Formula & Symmetry & Theory & Cell volume per atom [A^3/atom] \\
\hline
CsGaTe2 & No. 15 & r2SCAN+rVV10 & 40 \\